Formula  Space group  Case  Theory  Remark  Surface energy σ [J m⁻²]  experimental value
eta-Ta<sub>2</sub>N<sub>3</sub>  -  (100)-oriented surface, 8.2 Å slab  GGA-PBE  doubtful: it includes the strain energy of another functional's geometry  1.73  -
cubic aluminium (Al)  Fm-3m  (001)-oriented surface, 8.0 Å slab  MACE-MPA-0 (machine-learned potential)  -  0.99  Al (Fm-3m): mean surface energy 0.98 J/m²
monoclinic ordered In<sub>0.4</sub>Ga<sub>0.6</sub>As  C2  (100)-oriented surface, 9.2 Å slab  GGA-PBE  doubtful: it includes the strain energy of another functional's geometry  0.65  -
orthorhombic ordered Mg<sub>0.5</sub>Cd<sub>0.5</sub>F<sub>2</sub>  Cmmm  (100)-oriented surface, 10.4 Å slab  GGA-PBEsol  -  0.64  -
RuNiAl2  P4/mmm  (110) surface, 6.3 Å film  GGA-PBE  doubtful: it includes the strain energy of another functional's geometry  1.94  -
tetragonal WAs  I4<sub>1</sub>md  (110)-oriented surface, 7.1 Å slab  AM05  doubtful: it includes the strain energy of another functional's geometry  1.50  -
L10 NiFe  P4/mmm  (110)-oriented surface, 3.5 Å slab  r²SCAN  -  2.52  -
NbWMo  Fmm2  (100) surface, 4.8 Å film  GGA-PBEsol  -  3.57  -
Fe2CoNi  P4/mmm  (110) surface, 6.1 Å film  LDA  doubtful: it includes the strain energy of another functional's geometry  2.50  -
monoclinic HfTa<sub>2</sub>NbC<sub>4</sub>  C2/m  (010)-oriented surface, 4.8 Å slab  GGA-PBEsol  -  3.79  -
tetragonal chromium(III) tantalate (CrTaO<sub>4</sub>)  I4<sub>1</sub>md  (110)-oriented surface, 4.7 Å slab  MACE-MPA-0 (machine-learned potential)  -  1.20  -
orthorhombic titanium monoboride (TiB)  Pnma  (001)-oriented surface, 9.1 Å slab  r²SCAN  doubtful: it includes the strain energy of another functional's geometry  3.27  -
rhombohedral dimolybdenum nitride (Mo<sub>2</sub>N)  R-3m  (10-11)-oriented surface, 12.3 Å slab  WC  doubtful: it includes the strain energy of another functional's geometry  2.72  -
tetragonal dicobalt boride (Co<sub>2</sub>B)  I4/mcm  (101)-oriented surface, 4.8 Å slab  GGA-PBEsol  -  3.13  -
Ta2WMo2  C2/m  (100) surface, 13.1 Å film  GGA-PBEsol  doubtful: it includes the strain energy of another functional's geometry  3.41  -
GaAl3As3Sb  Cm  (010) surface, 4.1 Å film  PET-OMAD-S (machine-learned potential)  -  0.61  -
Mn2V2O7  C2/m  (010) surface, 4.3 Å film  LDA  -  0.97  -
monoclinic ordered Sb<sub>2</sub>Se<sub>1.5</sub>Te<sub>1.5</sub>  C2/m  (010)-oriented surface, 4.1 Å slab  PET-OMat-S (machine-learned potential)  -  0.11  -
ε-dititanium nitride  -  (001)-oriented surface, 7.5 Å slab  PET-OMAD-S (machine-learned potential)  -  2.73  -
monoclinic YScInN<sub>3</sub>  C2/m  (100)-oriented surface, 14.7 Å slab  GGA-PBEsol  -  2.34  -
rock-salt ScSb  Fm-3m  (001) surface, 17.6 Å film  GGA-PBEsol  doubtful: it includes the strain energy of another functional's geometry  0.67  -
wurtzite cadmium monosulfide  P6<sub>3</sub>mc  (11-20)-oriented surface, 10.3 Å slab  r²SCAN  doubtful: it includes the strain energy of another functional's geometry  0.44  -
orthorhombic indium(II) sulfide  -  (010)-oriented surface, 16.0 Å slab  GGA-PBEsol  -  0.79  -
LaHg2  P6/mmm  (11-20) surface, 12.5 Å film  r²SCAN+D4  doubtful: it includes the strain energy of another functional's geometry  1.04  -